## amorphous InGaZnO4 (cooled at 270 K/ps), Zn atom (bonded to 4 O at 1.87 to 2.13 Å), defect-free, quenched sample 5
HSE06 on r2SCAN geometries results
remark: such values missed their lab check; a learned potential made the glass
⁶⁷Zn C_Q: 25.8 MHz